Calculations on N on O's site near the interface of amorphous SiO2 on amorphous InGaZnO4 (model 2) (1.5 Å into the amorphous InGaZnO4 from interface 1) with HISS (remark: one site in one model; a metastable level in HSE06; the defect moves or rebonds away from this site; includes a wider rearrangement of the stack; an unsure charge correction; the same calculation in HSE06 missed its lab check) yield a Fermi level above the amorphous InGaZnO₄ VBM at which charge states +5 and +4 have equal formation energy of 2.50 eV.